Calculations on the reaction O-H* + ZrCp(NMe2)3 → O-Zr(C5H5)(NMe2)2* + HNMe2 (ZrCp(NMe2)3 = (cyclopentadienyl)tris(dimethylamido)zirconium) at a full inhibitor layer of aniline (bound by aniline + OH* → C6H6N* + H2O; 4.2 per nm²) on amorphous HfO2 with 6.7 OH/nm² (1.19 nm² surface unit cell) with ωB97M-V//r²SCAN+rVV10 (remark: not checked against measurements; a surface atom is drawn up, over an unknown barrier; one patch of a glass that a learned potential made) yield a ΔE_rxn (separated reactants → adsorbed products) of 0.86 eV and a reaction energy from the separated reactants to the separated products of 0.77 eV.
With transition-state theory on optB88-vdW//r²SCAN+rVV10, we obtain for the reaction GaCl3 → GaCl2* + Cl* at a full inhibitor layer of aniline (bound by aniline → C6H6N* + ½ H2; 4.5 per nm²) on bare TiN(100) slab (in-plane cell area 1.78 nm², pressure of the gas 10 Pa) (remark: not checked against measurements; from a constrained structure, not a true saddle; its electronic state is in doubt; other bonds change too; the top may be a constrained point on the way into the layer; with estimated vibrations) a log k (base 10, k in s⁻¹) for the surface reaction from the adsorbed state at 250 °C of 2.2.
With transition-state theory on rev-vdW-DF2//r²SCAN+rVV10, we obtain for MoCl5 adsorbed on a full inhibitor layer of (dimethylamino)dimethyl(3,3,3-trifluoropropyl)silane (bound by SiMe2(C2H4CF3)(NMe2) + H* → SiC5H10F3* + C2H7N; 2.1 per nm²), less one molecule per cell, on amorphous SiO2 with 4.1 OH per nm² (1.45 nm² cell) (remark: not checked against measurements; one patch of a glass that a learned potential made; the slab has a lower form; with estimated vibrations) an Arrhenius activation energy of molecular desorption at 400 °C of 0.71 eV, a decadic logarithm of the molecular desorption rate constant in s⁻¹ at 250 °C of 11.0 and a decadic logarithm of the molecular desorption rate constant in s⁻¹ at 400 °C of 12.5.
Calculations on the reaction Ru(EtCp)* + H2 → RuH* + EtCpH on Si(100)-(2×1), with one H on each dimer atom, carrying the product of Si-H* + Ru(EtCp)(dmpd) → Si-Ru(EtCp)* + Hdmpd (in-plane cell area 1.18 nm², pressure of the gas 10 Pa) with transition-state theory on rev-vdW-DF2//r²SCAN+rVV10 (remark: not checked against measurements; the reference surface relaxed to a lower form; the saddle may be that of another motion) yield an Ea(from adsorbed state, 250 °C) in the Arrhenius rate law of 0.44 eV, a log k (base 10, k in s⁻¹) for the surface reaction from the adsorbed state at 250 °C of 6.8 and a log10 of the gross forward rate per site in s⁻¹ at 250 °C, not corrected for the reverse reaction of 2.0.